Relaxed structures from a DFT study of Ag on Al's site in Al7BN8 (Cm)

They can include metastable forms and reference structures, such as a clean host or a free molecule. Learned potentials proposed many of the starting structures, and made any amorphous part.

A periodic cell (AgAl41B6N48, charge -2), relaxed in DD-RSH-CAM with forces of up to 0.11 eV/Å left:
96
Lattice="9.7657 0 0.0055 4.8829 -9.1373 0.0027 -0.0177 0 -10.5579" pbc="T T T"
Al 4.857 -3.043 -10.552
Al 4.968 -6.098 -10.538
Al 9.886 -3.053 -10.529
N 8.014 -3.014 -10.537
Al 5.031 -0.005 -10.535
Al 2.464 -4.6 -9.654
Al 7.377 -4.543 -9.688
Al 7.372 -1.552 -9.651
Al 2.507 -1.46 -9.657
N 5.078 -7.655 -9.624
N 10.437 -7.598 -9.627
Al 12.369 -7.581 -9.647
N 10.357 -4.6 -9.628
N 5.487 -4.549 -9.643
N 5.514 -1.568 -9.622
N 10.384 -1.504 -9.638
Ag 7.37 -7.474 -9.531
Al 4.961 -4.6 -7.867
Al 9.829 -4.568 -7.858
Al 4.957 -1.529 -7.859
Al 9.863 -1.526 -7.859
Al 9.843 -7.66 -7.846
Al 4.925 -7.611 -7.838
N 3.037 -4.711 -7.805
N 7.914 -4.438 -7.799
N 7.939 -1.645 -7.805
N 3.05 -1.419 -7.788
N 12.763 -7.473 -7.726
N 8.016 -7.816 -7.458
N 5.544 -6.1 -6.986
Al 7.391 -6.132 -6.973
N 10.582 -6.094 -7.005
B 12.205 -6.121 -6.989
Al 2.505 -3.057 -6.995
N 5.713 -3.062 -7.017
B 7.348 -3.063 -7.012
N 10.429 -3.053 -6.998
N 0.833 -0.001 -6.991
N 5.564 -0.043 -6.977
Al 7.386 -0.011 -6.966
B 7.377 -9.107 -6.919
N 12.745 -6.099 -5.384
N 7.863 -3.041 -5.427
Al 4.877 -6.098 -5.276
Al 9.877 -6.1 -5.26
N 3.13 -3.063 -5.266
Al 9.76 -3.057 -5.288
Al 5.004 -3.05 -5.267
N 2.974 -0.051 -5.307
Al 4.867 -0.016 -5.276
N 8.005 -6.069 -5.229
Al 0.138 -0.01 -5.249
N 8.024 -0.009 -5.242
Al 12.26 -7.654 -4.36
N 5.498 -7.593 -4.355
Al 7.384 -7.582 -4.354
N 10.378 -7.648 -4.366
N 5.484 -4.591 -4.362
Al 7.363 -4.579 -4.391
Al 2.494 -4.547 -4.372
N 10.384 -4.549 -4.366
N 10.367 -1.569 -4.352
N 5.498 -1.515 -4.351
Al 7.376 -1.498 -4.367
Al 2.484 -1.594 -4.345
Al 4.974 -7.621 -2.57
Al 9.838 -7.61 -2.582
Al 4.957 -4.554 -2.576
N 7.919 -4.626 -2.599
Al 9.828 -4.582 -2.586
Al 4.941 -1.536 -2.568
Al 9.844 -1.518 -2.571
N 12.821 -7.741 -2.526
N 7.93 -7.478 -2.534
N 3.043 -4.443 -2.537
N 3.026 -1.692 -2.535
N 7.928 -1.397 -2.533
N 5.73 -0.004 -1.76
Al 7.403 -9.132 -1.685
N 5.712 -6.077 -1.741
N 10.439 -6.097 -1.747
Al 12.265 -6.089 -1.718
B 7.369 -6.022 -1.73
N 10.593 -3.056 -1.732
B 2.463 -3.045 -1.716
N 5.547 -3.043 -1.71
Al 7.391 -3.036 -1.702
N 0.673 -0.006 -1.726
B 7.338 -0.017 -1.721
N 7.954 -5.845 -0.339
N 7.845 -0.036 -0.173
N 2.98 -3.07 -0.127
N 3.255 -0.162 -0.083
Al 9.766 -6.112 -0.013
N 12.866 -6.047 -0.008
Al 9.747 -0.02 -0.009

A periodic cell (AgAl41B6N48, charge -3, atomic moments summing to 0.4 μB), relaxed in DD-RSH-CAM with forces of up to 0.13 eV/Å left:
96
Lattice="9.7657 0 0.0055 4.8829 -9.1373 0.0027 -0.0177 0 -10.5579" pbc="T T T"
N 7.999 -3.016 -10.534
Al 9.871 -3.043 -10.534
Al 5.013 -0.007 -10.541
Al 12.359 -7.579 -9.684
Al 2.464 -4.594 -9.69
N 5.485 -4.55 -9.65
Al 7.374 -4.549 -9.69
N 5.087 -7.648 -9.634
N 10.43 -7.597 -9.644
N 10.355 -4.593 -9.642
N 5.501 -1.568 -9.62
Al 7.361 -1.554 -9.643
N 10.372 -1.498 -9.635
Al 2.497 -1.45 -9.649
Ag 7.372 -7.446 -9.528
Al 9.834 -7.658 -7.861
Al 4.952 -4.601 -7.874
Al 9.824 -4.567 -7.871
Al 4.947 -1.527 -7.858
Al 9.854 -1.524 -7.858
Al 4.916 -7.605 -7.848
N 12.753 -7.482 -7.774
N 3.032 -4.696 -7.85
N 7.908 -4.435 -7.8
N 7.931 -1.646 -7.798
N 3.04 -1.414 -7.777
N 8.009 -7.815 -7.46
Al 12.264 -9.134 -6.964
N 5.533 -6.098 -6.98
Al 7.38 -6.131 -6.971
N 10.561 -6.094 -7.032
B 12.201 -6.126 -7.028
Al 2.501 -3.069 -6.995
N 5.704 -3.06 -7.02
B 7.345 -3.056 -7.011
N 10.424 -3.054 -7.004
N 0.822 0.001 -6.995
N 5.559 -0.037 -6.985
B 7.377 -9.111 -6.917
N 12.721 -6.096 -5.515
N 7.863 -3.035 -5.432
Al 4.841 -6.095 -5.257
Al 9.885 -6.098 -5.268
N 3.12 -3.085 -5.259
Al 9.764 -3.06 -5.287
Al 4.994 -3.048 -5.268
N 2.974 -0.056 -5.315
Al 0.127 -0.006 -5.252
Al 4.871 -0.008 -5.277
N 12.897 -9.12 -5.234
N 8.006 -6.067 -5.232
N 5.503 -7.6 -4.364
Al 7.384 -7.583 -4.355
N 10.384 -7.644 -4.374
N 5.488 -4.579 -4.372
Al 7.362 -4.575 -4.392
N 10.39 -4.55 -4.372
N 10.362 -1.567 -4.357
N 5.493 -1.511 -4.357
Al 7.374 -1.485 -4.367
Al 12.285 -7.587 -4.325
Al 2.52 -4.61 -4.337
Al 2.481 -1.601 -4.344
Al 4.927 -7.597 -2.585
Al 9.851 -7.611 -2.587
Al 4.909 -4.575 -2.591
N 7.925 -4.635 -2.602
Al 9.841 -4.576 -2.591
Al 4.931 -1.541 -2.569
Al 9.832 -1.506 -2.573
N 12.786 -7.872 -2.468
N 7.939 -7.468 -2.538
N 3.008 -4.303 -2.478
N 3.018 -1.642 -2.536
N 7.921 -1.434 -2.538
N 10.456 -6.093 -1.762
Al 12.301 -6.084 -1.823
N 5.71 -0.021 -1.754
N 5.544 -9.124 -1.732
Al 7.392 -9.107 -1.686
N 5.726 -6.075 -1.741
B 7.377 -6.017 -1.74
N 5.536 -3.056 -1.718
Al 7.38 -3.054 -1.707
B 2.46 -3.009 -1.713
N 10.572 -3.031 -1.728
B 7.334 -0.037 -1.717
N 7.968 -5.839 -0.347
N 7.839 -0.056 -0.154
N 12.86 -6.045 -0.06
N 2.972 -3.038 -0.109
N 3.233 -0.143 -0.073
Al 4.979 -6.096 0.004
Al 9.781 -6.106 -0.034
Al 4.866 -3.042 -0.001
Al 9.74 -0.014 -0.017

A periodic cell (AgAl41B6N48, charge -4), relaxed in DD-RSH-CAM with forces of up to 0.16 eV/Å left:
96
Lattice="9.7657 0 0.0055 4.8829 -9.1373 0.0027 -0.0177 0 -10.5579" pbc="T T T"
N 7.99 -3.021 -10.526
Al 9.863 -3.035 -10.533
Al 5.001 -0.014 -10.54
N 10.424 -7.599 -9.655
Al 12.353 -7.58 -9.718
Al 2.47 -4.592 -9.724
N 5.487 -4.554 -9.652
Al 7.375 -4.556 -9.688
N 10.358 -4.588 -9.651
N 5.097 -7.644 -9.639
N 5.495 -1.571 -9.612
Al 7.356 -1.562 -9.627
N 10.367 -1.494 -9.626
Al 2.493 -1.445 -9.635
Ag 7.374 -7.434 -9.521
Al 9.83 -7.658 -7.869
Al 4.911 -7.602 -7.852
N 3.033 -4.685 -7.89
Al 4.949 -4.606 -7.877
Al 9.824 -4.568 -7.88
N 12.746 -7.493 -7.816
N 7.908 -4.435 -7.797
N 7.928 -1.647 -7.784
Al 4.944 -1.529 -7.85
Al 9.851 -1.524 -7.849
N 3.038 -1.415 -7.764
N 8.007 -7.818 -7.455
N 10.549 -6.097 -7.055
B 12.203 -6.133 -7.071
Al 12.266 -9.119 -6.954
N 5.529 -6.099 -6.973
Al 7.376 -6.132 -6.961
Al 2.506 -3.085 -6.986
N 5.704 -3.062 -7.017
B 7.347 -3.053 -7.001
N 10.425 -3.058 -7.004
N 0.819 0.001 -6.992
N 5.559 -0.035 -6.985
B 7.38 -9.114 -6.906
N 12.706 -6.096 -5.619
N 7.87 -3.03 -5.429
Al 9.903 -6.098 -5.272
Al 4.992 -3.053 -5.262
Al 9.775 -3.066 -5.281
N 2.98 -0.062 -5.313
Al 4.881 -0.003 -5.271
N 12.895 -9.094 -5.222
Al 4.808 -6.096 -5.234
N 8.015 -6.067 -5.231
N 3.12 -3.111 -5.246
Al 0.123 -0.002 -5.246
N 5.517 -7.606 -4.366
N 10.393 -7.641 -4.373
N 5.503 -4.574 -4.375
Al 7.369 -4.576 -4.387
N 10.4 -4.553 -4.372
N 10.363 -1.566 -4.356
N 5.495 -1.512 -4.356
Al 7.377 -1.47 -4.361
Al 7.391 -7.584 -4.348
Al 12.318 -7.505 -4.278
Al 2.553 -4.691 -4.291
Al 2.484 -1.615 -4.339
Al 4.88 -7.572 -2.597
Al 9.872 -7.613 -2.586
Al 4.863 -4.602 -2.604
N 7.939 -4.642 -2.6
Al 9.863 -4.571 -2.591
Al 4.924 -1.551 -2.567
Al 9.824 -1.495 -2.57
N 7.953 -7.464 -2.534
N 3.014 -1.601 -2.531
N 7.917 -1.469 -2.534
N 12.762 -7.965 -2.422
N 2.985 -4.208 -2.433
Al 12.339 -6.082 -1.927
N 10.474 -6.092 -1.768
N 5.536 -9.109 -1.734
Al 7.384 -9.084 -1.682
N 5.746 -6.075 -1.74
B 7.385 -6.016 -1.742
N 5.529 -3.072 -1.721
Al 7.373 -3.076 -1.707
B 2.459 -2.969 -1.702
N 10.559 -3.008 -1.719
B 7.33 -0.071 -1.704
N 5.697 -0.044 -1.743
N 7.981 -5.838 -0.346
N 12.86 -6.046 -0.104
N 2.971 -3.012 -0.089
N 3.219 -0.134 -0.061
N 7.837 -0.079 -0.132
Al 4.975 -6.097 -0.011
Al 9.796 -6.102 -0.048
Al 4.863 -3.045 -0.003
Al 9.736 -0.011 -0.018

A periodic cell (AgAl41B6N48, charge -1, atomic moments summing to 0.8 μB), relaxed in DD-RSH-CAM:
96
Lattice="9.7657 0 0.0055 4.8829 -9.1373 0.0027 -0.0177 0 -10.5579" pbc="T T T"
Al 4.985 -6.064 -10.554
N 12.866 -6.082 -10.547
N 8.02 -3.014 -10.537
Al 9.894 -3.044 -10.532
Al 5.018 -0.021 -10.545
Al 2.475 -4.605 -9.653
Al 7.364 -4.519 -9.676
Al 2.507 -1.475 -9.654
N 5.259 -7.614 -9.618
N 10.36 -7.588 -9.625
Al 12.267 -7.575 -9.64
N 10.362 -4.599 -9.635
N 5.483 -4.534 -9.641
N 5.521 -1.56 -9.62
Al 7.382 -1.548 -9.641
N 10.382 -1.494 -9.631
Ag 7.455 -7.469 -9.533
Al 4.956 -4.594 -7.863
Al 9.829 -4.574 -7.86
Al 4.956 -1.529 -7.857
Al 9.856 -1.537 -7.852
Al 9.837 -7.662 -7.822
Al 4.935 -7.609 -7.818
N 12.774 -7.487 -7.765
N 3.034 -4.717 -7.805
N 7.914 -4.456 -7.805
N 7.935 -1.655 -7.798
N 3.047 -1.425 -7.787
N 7.965 -7.83 -7.492
N 5.537 -6.095 -6.982
Al 7.377 -6.119 -6.96
N 10.584 -6.103 -7.008
B 12.211 -6.118 -6.995
Al 2.501 -3.063 -6.992
N 5.714 -3.06 -7.014
B 7.338 -3.054 -7
N 10.426 -3.062 -6.999
N 0.822 -0.01 -6.99
N 5.558 -0.037 -6.975
Al 7.386 -0.02 -6.968
B 7.361 -9.135 -6.912
N 12.744 -6.105 -5.397
N 7.862 -3.045 -5.423
Al 4.875 -6.097 -5.271
Al 9.885 -6.1 -5.255
N 3.132 -3.067 -5.266
Al 9.76 -3.058 -5.286
Al 5.007 -3.049 -5.262
N 2.974 -0.052 -5.324
Al 4.871 -0.02 -5.267
N 8.012 -6.078 -5.233
Al 0.131 -0.013 -5.245
N 8.021 -0.007 -5.245
Al 12.259 -7.655 -4.361
N 5.498 -7.595 -4.358
Al 7.383 -7.587 -4.357
N 10.379 -7.65 -4.362
N 5.487 -4.592 -4.363
Al 7.366 -4.584 -4.388
Al 2.495 -4.55 -4.374
N 10.385 -4.55 -4.365
N 10.367 -1.569 -4.351
Al 7.379 -1.496 -4.362
Al 2.484 -1.597 -4.349
N 5.502 -1.514 -4.347
Al 4.972 -7.62 -2.576
Al 9.839 -7.608 -2.581
N 7.922 -4.639 -2.586
Al 9.837 -4.575 -2.59
Al 4.954 -4.545 -2.584
Al 4.947 -1.534 -2.567
Al 9.848 -1.513 -2.57
N 12.819 -7.741 -2.523
N 7.929 -7.479 -2.537
N 3.042 -4.447 -2.533
N 3.03 -1.691 -2.539
N 7.932 -1.387 -2.521
N 5.705 -6.072 -1.754
B 7.356 -6.022 -1.758
N 5.557 -9.135 -1.719
N 10.623 -9.135 -1.747
N 10.44 -6.092 -1.74
Al 12.272 -6.092 -1.715
N 10.597 -3.05 -1.733
B 2.464 -3.045 -1.721
N 5.55 -3.041 -1.71
Al 7.392 -3.03 -1.702
Al 2.521 -0.002 -1.699
B 7.347 0 -1.724
N 7.904 -5.877 -0.331
N 2.98 -3.077 -0.127
N 3.245 -0.171 -0.086
N 7.864 0.001 -0.136
Al 9.763 -6.086 -0.029
Al 4.875 -3.031 0.004
Al 0.006 -0.01 -0.01

A periodic cell (AgAl41B6N48), relaxed in DD-RSH-CAM:
96
Lattice="9.7657 0 0.0055 4.8829 -9.1373 0.0027 -0.0177 0 -10.5579" pbc="T T T"
Al 4.881 -9.119 -10.544
N 12.861 -6.073 -10.545
N 8.024 -3.031 -10.543
Al 9.901 -3.031 -10.531
Al 5.049 -0.013 -10.542
Al 7.347 -4.505 -9.67
N 5.323 -7.577 -9.598
N 10.354 -7.574 -9.621
Al 12.277 -7.565 -9.63
Al 2.476 -4.593 -9.649
N 10.361 -4.593 -9.641
N 5.478 -4.531 -9.639
N 5.52 -1.555 -9.62
Al 7.386 -1.553 -9.64
Al 2.5 -1.461 -9.633
N 10.38 -1.479 -9.624
Ag 7.52 -7.41 -9.507
Al 4.949 -4.597 -7.857
Al 9.829 -4.58 -7.862
Al 4.952 -1.533 -7.855
Al 9.871 -7.667 -7.816
Al 4.93 -7.615 -7.813
N 12.773 -7.497 -7.764
N 3.028 -4.723 -7.799
N 7.915 -4.495 -7.826
N 7.924 -1.676 -7.791
Al 9.846 -1.547 -7.846
N 3.037 -1.428 -7.777
N 7.932 -7.877 -7.561
N 5.532 -6.1 -6.978
Al 7.359 -6.11 -6.951
N 10.581 -6.106 -7.006
B 12.212 -6.109 -6.986
Al 2.494 -3.072 -6.98
N 5.71 -3.061 -7.012
N 10.42 -3.07 -6.998
B 7.325 -3.034 -6.988
N 0.814 -0.024 -6.988
N 5.555 -0.041 -6.973
Al 7.386 -0.027 -6.963
B 2.458 -0.049 -6.918
N 12.738 -6.103 -5.394
N 7.859 -3.052 -5.422
Al 4.868 -6.1 -5.266
Al 9.893 -6.101 -5.25
N 3.131 -3.062 -5.257
Al 5.005 -3.053 -5.257
Al 9.759 -3.056 -5.283
N 2.975 -0.049 -5.345
Al 4.875 -0.026 -5.262
N 8.016 -6.1 -5.246
Al 0.125 -0.017 -5.241
N 8.018 -0.013 -5.243
N 10.377 -7.653 -4.362
Al 12.257 -7.659 -4.361
N 5.493 -7.599 -4.356
Al 7.373 -7.598 -4.363
N 5.489 -4.597 -4.362
Al 7.365 -4.597 -4.392
Al 2.491 -4.545 -4.369
N 10.379 -4.549 -4.364
Al 7.377 -1.498 -4.358
Al 2.483 -1.591 -4.342
N 10.368 -1.568 -4.343
N 5.5 -1.517 -4.345
Al 4.966 -7.623 -2.576
Al 9.84 -7.607 -2.586
N 7.922 -4.659 -2.574
Al 9.844 -4.569 -2.591
Al 4.953 -4.542 -2.584
Al 4.954 -1.532 -2.567
Al 9.85 -1.503 -2.561
N 12.815 -7.744 -2.519
N 7.925 -7.476 -2.543
N 3.042 -4.436 -2.526
N 3.034 -1.667 -2.517
N 7.934 -1.384 -2.516
N 5.7 -6.075 -1.758
B 7.341 -6.042 -1.794
N 5.56 -9.125 -1.7
Al 7.402 -9.119 -1.689
N 10.623 -9.131 -1.745
B 12.233 -9.13 -1.729
N 10.441 -6.089 -1.747
Al 12.275 -6.087 -1.716
B 2.462 -3.036 -1.716
N 5.551 -3.039 -1.708
Al 7.389 -3.03 -1.708
N 10.599 -3.044 -1.73
N 7.883 -5.949 -0.338
N 12.75 -9.13 -0.115
N 2.981 -3.047 -0.119
Al 4.995 -6.058 0.003
Al 9.799 -6.077 -0.04
Al 4.876 -3.026 0.003
N 3.249 -0.1 -0.041

A periodic cell (AgAl41B6N48, charge +1, atomic moments summing to 0.8 μB), relaxed in DD-RSH-CAM with forces of up to 0.16 eV/Å left:
96
Lattice="9.7657 0 0.0055 4.8829 -9.1373 0.0027 -0.0177 0 -10.5579" pbc="T T T"
Al 4.861 -3.038 -10.554
Al 5.087 -0.026 -10.552
N 12.862 -6.084 -10.537
N 8.019 -3.023 -10.536
Al 9.892 -3.041 -10.532
N 5.324 -7.62 -9.632
Ag 7.458 -7.563 -9.592
N 10.3 -7.583 -9.619
Al 12.258 -7.575 -9.635
Al 2.486 -4.601 -9.635
N 10.374 -4.589 -9.632
N 5.481 -4.542 -9.635
Al 7.346 -4.48 -9.638
N 5.509 -1.56 -9.62
Al 7.381 -1.553 -9.628
Al 2.464 -1.516 -9.61
N 10.364 -1.488 -9.625
Al 4.951 -4.586 -7.854
Al 9.84 -4.564 -7.855
Al 4.932 -7.613 -7.82
Al 9.922 -7.641 -7.795
N 12.775 -7.496 -7.78
N 3.038 -4.71 -7.79
N 7.927 -4.482 -7.817
N 7.926 -1.669 -7.783
Al 4.96 -1.519 -7.848
Al 9.841 -1.542 -7.84
N 3.037 -1.402 -7.777
N 7.994 -7.829 -7.434
N 5.539 -6.097 -6.989
N 10.596 -6.086 -6.999
B 12.223 -6.082 -6.98
Al 2.495 -3.063 -6.971
N 5.714 -3.051 -7.01
N 10.425 -3.056 -6.99
B 7.326 -3.013 -6.978
N 0.83 -0.011 -6.994
N 5.567 -0.031 -6.969
Al 7.396 -0.024 -6.959
Al 7.361 -6.052 -6.927
B 2.458 -0.051 -6.904
N 12.747 -6.096 -5.401
N 7.86 -3.038 -5.42
Al 4.875 -6.092 -5.266
N 3.138 -3.054 -5.256
Al 5.012 -3.046 -5.253
Al 9.761 -3.048 -5.277
N 2.979 -0.038 -5.347
Al 4.885 -0.017 -5.258
N 8.023 -6.08 -5.23
Al 9.901 -6.087 -5.242
Al 0.133 -0.007 -5.238
N 8.028 -0.002 -5.244
Al 12.263 -7.651 -4.363
N 5.503 -7.589 -4.356
Al 7.378 -7.581 -4.361
N 10.382 -7.643 -4.363
N 5.498 -4.591 -4.361
Al 7.372 -4.579 -4.379
Al 2.503 -4.541 -4.367
N 10.391 -4.538 -4.358
Al 7.383 -1.488 -4.359
Al 2.489 -1.592 -4.344
N 10.379 -1.559 -4.346
N 5.507 -1.508 -4.347
Al 4.959 -7.62 -2.582
Al 9.846 -7.598 -2.589
N 7.926 -4.655 -2.56
Al 9.851 -4.567 -2.588
Al 4.955 -4.54 -2.586
Al 4.958 -1.537 -2.576
Al 9.842 -1.509 -2.572
N 12.811 -7.746 -2.516
N 7.925 -7.472 -2.525
N 3.042 -4.434 -2.519
N 3.038 -1.669 -2.516
N 7.929 -1.381 -2.514
N 10.611 -9.129 -1.752
N 5.707 -6.075 -1.751
B 7.34 -6.032 -1.799
N 5.542 -9.13 -1.71
Al 7.368 -9.131 -1.75
B 12.228 -9.131 -1.746
N 10.443 -6.088 -1.737
Al 12.275 -6.088 -1.715
B 2.458 -3.043 -1.717
N 5.548 -3.039 -1.706
Al 7.385 -3.024 -1.7
N 10.599 -3.041 -1.728
N 7.924 -5.856 -0.344
N 12.72 -9.132 -0.113
N 2.981 -3.052 -0.115
N 3.237 -0.187 -0.093
Al 4.993 -6.063 -0.002
Al 9.814 -6.062 -0.028
Al 9.744 -0.011 -0.005
